Simulation summary

compound & space group & theory & result \\
\hline
CsTe & Pnma, No. 62 & PBE & theoretical density 4.05 g/cm^3; E$_{hull}$ (compound itself excluded from the hull) 45 meV atom⁻¹; E$_{coh}$ per atom 2.42 eV per atom; Fermi-level density of states 0.13 per eV per atom \\
Sb$_2$Po$_2$Te & R$\bar{3}$m, No. 166 & r2SCAN+D4 & ΔE$_f$ -0.08 eV per atom \\
Hg2MoSe2 & P-3m1 & HSEsol & theoretical density 10.03 g/cm^3; E$_{hull}$ (compound itself excluded from the hull) 26 meV atom⁻¹ \\
La$_2$Ni$_2$I & C2/m, No. 12 & r2SCAN & net magnetic moment μ 0.05 μB/atom \\
KCu$_2$As$_4$ & I4/mmm, No. 139 & r2SCAN & ΔE$_f$ -0.19 eV per atom \\
MgGe$_2$N$_2$ & P$\bar{3}$m1, No. 164 & r2SCAN+rVV10 & mean atomic volume 13.5 Å³/atom \\
CuBeP & F-43m & PBE & theoretical density 4.49 g/cm^3; E$_{hull}$ (compound itself excluded from the hull) 88 meV atom⁻¹; E$_{coh}$ per atom 3.70 eV per atom \\
CuAuI$_2$ & C2/m, No. 12 & r2SCAN+rVV10 & mean atomic volume 30.4 Å³/atom \\